First-principles data

r2SCAN gives Au2InTe (space group P4/mmm) a D(EF) of 0.37 per eV per atom.

r2SCAN gives AlFeRuTi (space group F4̄3m) a fractional change in magnetic moment per fractional change in volume of 2.82 and a modulus of hydrostatic compression of 181 GPa.

r2SCAN predicts that CaCuZnSn2 (space group I-4m2) has an occupation n_5p per Sn atom of 3.7 and a tin 5p band centre (filled states only, Fermi level at zero) of -2.97 eV.

r2SCAN predicts that Ga₃Zn₄ (space group Immm) has an interband imaginary permittivity ε″ at 3 eV of 8.1 and an interband imaginary permittivity ε″ at 5 eV of 1.2.

r2SCAN+rVV10 predicts that CeNpOP (space group Cmc2₁) has a net magnetization of 1.4 μ_B/atom.

r2SCAN predicts that FeGa₁₂U₄ (space group Im3̄m) has an electric field gradient Vzz at Fe of 0.00 ×10²¹ V/m².

r2SCAN+rVV10 predicts that AsLiNaRb (space group R3m) has an ab-plane effective electron mass of 0.14 m₀ and an electron effective mass me* along the c direction of 0.17 m₀.

r2SCAN+rVV10 predicts that Br₂ErH (space group R3m) has an E_f of -1.8 eV/atom.

r2SCAN+rVV10 predicts that C₁₃H₁₅F₅OZn (space group P1̄) has a cell volume per atom of 10 Å³/atom.

r2SCAN+rVV10 predicts that FePuRbS₃ (space group P2₁/m) has a magnetisation μ0M of 0.072 T and a P(EF) of 100 %.

r2SCAN gives Sc2Rh5In (space group Pbam) a spectral reflectance R(λ) at 450 nm of 57 %, a spectral reflectance R(λ) at 550 nm of 53 %, a spectral reflectance R(λ) at 633 nm of 49 % and a spectral reflectance R(λ) at 650 nm of 47 %.

r2SCAN predicts that sodium tetrathiotantalate (space group Fdd2) has a cell volume per atom of 24 Å³/atom.